{"formula": "La2ScRh4P3", "sg": "P-4m2", "case": "neutral native La interstitial (La_i), 30-atom cell", "xc": "r2SCAN meta-GGA", "average DOS within approximately ±0.4 eV of the Fermi level [states/eV per atom]": 0.579}
{"formula": "UOS(1 0 0) surface", "sg": "P4/nmm", "case": "3.7 Å film", "xc": "r2SCAN meta-GGA", "remark": "doubtful", "work function φ [eV]": 4.62}
{"formula": "InNiO3", "sg": "R3c", "xc": "SCAN", "maximum local spin moment [μB]": 1.052}
{"formula": "CoPd3PtNi4", "sg": "Fmm2", "xc": "EAM (force field)", "V/N [Å³/atom]": 12.7}
{"formula": "CdS", "sg": "R3m", "case": "Bi substituting for S (Bi_S) (site 3 of 3), 1 in 12", "xc": "r2SCAN meta-GGA", "cell parameter a [angstrom]": 4.181, "unit cell dimension c [angstrom]": 31.20, "average bond length at the dopant site (4 nearest neighbors) [angstrom]": 2.812, "relative change in volume per atom [%]": 3.325}
{"formula": "Sc5AuAl4", "sg": "P4/mmm", "case": "(110) surface, 9.5 Å film", "xc": "HSEsol", "average DOS within approximately ±0.2 eV of the Fermi level [states/eV per atom]": 0.484}
{"formula": "LaB8", "sg": "P6/mmm", "xc": "HSE12", "theoretical energy band gap [eV]": 0.00}
{"formula": "Sc3NiAu2", "sg": "P4/mmm", "case": "Pt substituting for Au (Pt_Au), 1 in 8", "xc": "r2SCAN meta-GGA", "average DOS within approximately ±0.4 eV of the Fermi level [states/eV per atom]": 0.668}
{"formula": "TiPt3Si6", "sg": "P3m1", "xc": "r2SCAN+SOC", "average DOS within approximately ±0.2 eV of the Fermi level [states/eV per atom]": 0.372}
{"formula": "VMnIrNi", "sg": "Pmmm", "case": "Fe substituting for vanadium (Fe_V), 1 in 8", "xc": "r2SCAN meta-GGA", "remark": "doubtful", "average DOS within approximately ±0.4 eV of the Fermi level [states/eV per atom]": 0.789, "spin polarization P close to the Fermi level [%]": -31.27, "total spin magnetic moment of the cell [μB]": 25.26, "maximum local spin moment [μB]": 3.502}
{"formula": "NbV3As4Te4", "sg": "C2", "xc": "PBEsol+DMFT", "largest paramagnetic-state d-shell local moment at long times [μB]": 1.197, "highest instantaneous on-site magnetic moment of the d electrons [μB]": 2.178, "mass enhancement m*/m": 1.855}
{"formula": "CoPdNi4", "sg": "P4mm", "xc": "MS-B86bl", "theoretical energy band gap [eV]": 0.00}